Computed values

formula & symmetry & system & method & remark & result \\
\hline
HfZrO4 & Cmmm & Ag on Hf's site, with the pure elements as reservoirs & HSE06 & a hybrid suits this metal reservoir poorly; not checked against measurements & defect formation energy at mid-gap 10.86 eV; stable charge state q at midgap E$_F$ -3 e; formation energy in the +1 charge state with the Fermi level at the valence band maximum 12.99 eV; formation energy in the 0 charge state with the Fermi level at the valence band maximum 13.74 eV; formation energy in the -1 charge state with the Fermi level at the valence band maximum 14.69 eV; formation energy in the -2 charge state with the Fermi level at the valence band maximum 16.34 eV \\
stibnite Sb$_2$S$_3$ & - & Te incorporated on the S sublattice, on the 4c site with 3 Sb neighbours at a mean 2.63 Å, with the pure elements as reservoirs & r2SCAN+rVV10 with HSE06 band edges & a lower state may be missing; not checked against measurements & defect formation energy at mid-gap 0.60 eV; stable charge state q at midgap E$_F$ 0.00 e \\
luzonite Ga$_3$AlAs$_4$ & P$\bar{4}$3m, cubic & Sr incorporated on the Al sublattice, an ordered alloy, with the pure elements as reservoirs & HSE06 & a lower state may be missing; not checked against measurements & defect formation energy at mid-gap 1.58 eV; stable charge state q at midgap E$_F$ -1 e; formation energy in the 0 charge state with the Fermi level at the valence band maximum 1.97 eV; formation energy in the -1 charge state with the Fermi level at the valence band maximum 2.42 eV \\
Al$_4$Sb$_3$As & P$\bar{4}$3m, cubic & Ru incorporated on the Al sublattice, an ordered alloy, with the pure elements as reservoirs & HSE06 & a hybrid suits this metal reservoir poorly; not checked against measurements & defect formation energy at mid-gap 2.13 eV; stable charge state q at midgap E$_F$ 0.00 e; formation energy in the +1 charge state with the Fermi level at the valence band maximum 1.73 eV; formation energy in the 0 charge state with the Fermi level at the valence band maximum 2.13 eV; formation energy in the -1 charge state with the Fermi level at the valence band maximum 3.20 eV \\
C-type Dy$_2$O$_3$ & - & Co incorporated on the Dy sublattice, on the 8a site with 6 O neighbours at a mean 2.28 Å, in the growth that favours it most, with chemical potentials relative to the elements of -1.86 eV for Co and -7.83 eV for Dy & r2SCAN with HSE06 band edges & the guest's 4f shell is frozen; not checked against measurements & defect formation energy at mid-gap 1.70 eV \\
Al$_2$SbAs & P$\bar{4}$m2, tetragonal & Gd incorporated on the Al sublattice, an ordered alloy, with the pure elements as reservoirs & rev-vdW-DF2 with HSE06 band edges & the guest's 4f shell is frozen; not checked against measurements & defect formation energy at mid-gap 0.07 eV; stable charge state q at midgap E$_F$ 0.00 e \\
ScAl$_7$N$_8$ & Cm, monoclinic & vanadium incorporated on the Sc sublattice, an ordered alloy, with the pure elements as reservoirs & r2SCAN with HSE06 band edges & not checked against measurements & defect formation energy at mid-gap 1.59 eV; stable charge state q at midgap E$_F$ 1 e \\
orthorhombic GeSe & - & Cl incorporated on the Se sublattice, with the pure elements as reservoirs & HSE06 & not checked against measurements & defect formation energy at mid-gap 0.02 eV \\
GaAlSb$_2$ & P$\bar{4}$m2, tetragonal & Na incorporated on the Al sublattice, an ordered alloy, with the pure elements as reservoirs & HSE06 & not checked against measurements & defect formation energy at mid-gap 1.96 eV; stable charge state q at midgap E$_F$ -2 e; formation energy in the 0 charge state with the Fermi level at the valence band maximum 2.37 eV; formation energy in the -1 charge state with the Fermi level at the valence band maximum 2.52 eV; formation energy in the -2 charge state with the Fermi level at the valence band maximum 3.05 eV \\
yttrium aluminum garnet (Y$_3$Al$_5$O$_{12}$) & - & interstitial Au atom, with the pure elements as reservoirs & r2SCAN with HSE06 band edges & a lower state may be missing; not checked against measurements & defect formation energy at mid-gap 6.44 eV; stable charge state q at midgap E$_F$ 1 e \\
Al$_7$BN$_8$ & Cm, monoclinic & Ba incorporated on the B sublattice, an ordered alloy, with the pure elements as reservoirs & rev-vdW-DF2 with HSE06 band edges & not converged with the cell's size; not checked against measurements & defect formation energy at mid-gap 2.00 eV; stable charge state q at midgap E$_F$ -1 e \\
Bi$_3$SbTe$_6$ & R$\bar{3}$m, rhombohedral & Sn incorporated on the Te sublattice, an ordered alloy, on the 6c site with 3 Bi neighbours at a mean 3.07 Å, with the pure elements as reservoirs & r2SCAN+rVV10 with HSE06 band edges & not checked against measurements & defect formation energy at mid-gap 1.36 eV; stable charge state q at midgap E$_F$ -2 e \\
alpha-Ga$_2$O$_3$ & R$\bar{3}$c, rhombohedral & interstitial Ar atom, with the pure elements as reservoirs & r2SCAN with HSE06 band edges & a lower state may be missing; not checked against measurements & defect formation energy at mid-gap 9.43 eV; stable charge state q at midgap E$_F$ 2 e \\
GaAl$_3$P$_4$ & P$\bar{4}$3m, cubic & O incorporated on the P sublattice, an ordered alloy, with the pure elements as reservoirs & HSE06 & not checked against measurements & defect formation energy at mid-gap -1.62 eV; stable charge state q at midgap E$_F$ 1 e; formation energy in the +1 charge state with the Fermi level at the valence band maximum -2.78 eV; formation energy in the 0 charge state with the Fermi level at the valence band maximum -1.13 eV; formation energy in the -1 charge state with the Fermi level at the valence band maximum 0.66 eV \\
galena (PbS) & - & Cu incorporated on the Pb sublattice, with the pure elements as reservoirs & r2SCAN+rVV10 with HSE06 band edges & not checked against measurements & defect formation energy at mid-gap 1.24 eV; stable charge state q at midgap E$_F$ -1 e \\
MgZnSe$_2$ & P$\bar{4}$m2, tetragonal & interstitial Na atom, an ordered alloy, with the pure elements as reservoirs & r2SCAN+rVV10 with HSE06 band edges & a lower state may be missing; not checked against measurements & defect formation energy at mid-gap -0.40 eV; stable charge state q at midgap E$_F$ 1 e \\